Computed values

DD-RSH-CAM run on wurtzite BeO in P63mc, Sr on Be's site finished: distance between Sr and its nearest neighbor O in the -2 charge state = 2.15 Å, off-center distance of the Sr dopant, charge state -2 = 0.06 Å